First-principles data

## In2Ga5N4As3 [Cm, no. 8]
PET-OMAD-S (machine-learned potential) results
bulk modulus: 102 GPa

## Sr2ZrAlO6 [Fm-3m, no. 225]
PET-OMAD-S (machine-learned potential) results
bulk modulus: 156 GPa